orthorhombic yttrium niobium nitride YNb4N6 in Cmcm / r²SCAN / wavelength (dip in reflectance) 420 nm / reflectance (dip in reflectance) 30 %
RhPd5Al6 in Cmmm / r²SCAN / wavelength (dip in reflectance) 460 nm / reflectance (dip in reflectance) 22 %
tetragonal Co-Ni-Al compound CoNi3Al4 in P4/mmm / r²SCAN / wavelength (dip in reflectance) 520 nm / reflectance (dip in reflectance) 34 %
rhombohedral Ba-Mg-Ag-In compound BaMg2Ag2In2 in R-3m / r²SCAN / wavelength (dip in reflectance) 600 nm / reflectance (dip in reflectance) 46 %
orthorhombic Ca-Ru-Ga compound CaRuGa4 in Pmma / r²SCAN / wavelength (dip in reflectance) 580 nm / reflectance (dip in reflectance) 48 %
CaIrAl2 in Pnma / r²SCAN / wavelength (dip in reflectance) 410 nm / reflectance (dip in reflectance) 42 %
cubic Hf-Cu-Ag compound HfCu2Ag in Fm-3m / r²SCAN / wavelength (dip in reflectance) 490 nm / reflectance (dip in reflectance) 28 %
orthorhombic Sc-Bi compound Sc5Bi in Cmmm / r²SCAN / wavelength (dip in reflectance) 500 nm / reflectance (dip in reflectance) 41 %